Simulation summary

## CoMnFe(PO4)3 (space group Pm, no. 6)
r²SCAN+U shifted to the HSE06 gap results
b-axis refractive index at 589 nm: 1.94
index of refraction at 589 nm for light polarized 18° from the c-axis: 1.98
refractive index for 589 nm light polarised at an angle of 18° to the a-axis: 2.14

## Sm3CoGaS7 (space group P63, no. 173)
r²SCAN shifted to the HSE06 gap results
refractive index perpendicular to the c axis at 589 nm: 2.62
refractive index n in the crystallographic c direction at λ = 589 nm: 3.05